Computed values

compound	symmetry	case	theory	remark	result
rhombohedral Zn₄SSe₂Te	R3m	-	HSE06	-	average volume per atom 23.7 A^3/atom
D023 Pd₃In	-	+1% biaxial strain in the (100) plane	HSE06	-	min. optical phonon freq. at Γ (imag. as negative) 94.19 cm⁻¹
cubic SrCaAuP	F4̄3m	-	PBEsol	-	calculated smallest valence-to-conduction band gap at the same k-point 0.700 eV
tetragonal Al₃PTe₂	I4/mmm	-	r2SCAN	doubtful: this method may have relaxed the cell to another structure than the given one	electronic density of states near the Fermi level (within about 0.2 eV) 0.208 states/eV per atom
rhombohedral In₇N₃Sb₄	R3	at 6 GPa	r2SCAN	-	min. optical phonon freq. at Γ (imag. as negative) 40.94 cm⁻¹
hexagonal Mg₃IrGa₃Ge₂	P6̄2m	-	PBEsol	-	E_form -0.32 eV per atom
Cd5S2Te3	R3m	-	PET-OMat-S (machine-learned potential)	-	elastic tensor component C44 11.56 GPa; ν_VRH 0.343; speed of sound (longitudinal, polycrystalline) 3.333 km/s; transverse sound velocity vt of the polycrystalline aggregate 1.631 km/s; θD from elastic constants 171.6 K
Sr2Cd2SiGe	P4mm	-	rSCAN	-	calculated energy band gap 0.00 eV